First-principles data

Task: estimate the r2SCAN meta-GGA result for ScIr2Pb (Fm-3m).
Answer: volume 17.5 A^3/atom

Task: estimate the PET-OMat-S (machine-learned potential) result for WTi3N4 (Cmm2).
Answer: volume 9.8 A^3/atom

Q: What does optB88-vdW give for Sr3Ca3Pt3Ag2Au (C2)?
A: The volume is 26.3 A^3/atom.

Q: What does SOGGA give for BeCdO2 (I-42d) (under 3 GPa pressure)?
A: The volume is 10.1 A^3/atom.

Task: estimate the DFT (PBEsol) result for ScNbIn (I4mm).
Answer: volume 20.2 A^3/atom

Q: What does optB88-vdW give for AlAsSiSe (P3m1) (+2% uniaxial deformation along [11-20])?
A: The volume is 24.7 A^3/atom.

Task: estimate the DFT (PBEsol) result for Cd2OTe (I-42d).
Answer: volume 23.3 A^3/atom

Task: estimate the DFT (PBEsol) result for KBaHf2O6 (Fm-3m).
Answer: volume 14.3 A^3/atom

Q: What does HISS give for Ca2Au4ZnGaIn2 (C222)?
A: The volume is 22.2 A^3/atom.

Q: What does DFT (PBEsol) give for ordered Sn0.75Ge0.25O2 (C2/m)?
A: The volume is 11.4 A^3/atom.

Q: What does r2SCAN meta-GGA give for Cu2In2Se3S (C2) (at 4 GPa)?
A: The volume is 22.4 A^3/atom.

Q: What does WC give for Au4Ag (I4/mmm)?
A: The volume is 17.0 A^3/atom.